Simulation summary

1. S diffusion along the coincidence interface of Cu(111) with β-Si₃N₄(0001), commensurate 9:1 interface supercell, rotated 0°, Si₃N₄ strained -0.3%/-0.3%: DFT (PBEsol) (remark: the same calculation in r2SCAN missed its lab check; an idealized interface) energy of the pair of substitutional S and a vacancy on Cu sites above the most stable state of S there 0.29 eV, energy of the S interstitial or interstitialcy above the most stable state of S there 0.40 eV
2. vacuum-separated Hf₀.₅Zr₀.₅O₂ (100) slab containing 6 cation planes and constructed from the non-centrosymmetric orthorhombic structure (space group Pca2_1), c-axis polarization, alternating hafnium and zirconium planes, HCl uptake of 2 per 26 Å² per side: PBEsol on r²SCAN+rVV10 geometries (remark: not checked against measurements; the bare film is only metastable) energy change from the bare film (per HCl taken up, negative if favorable) -1.291 eV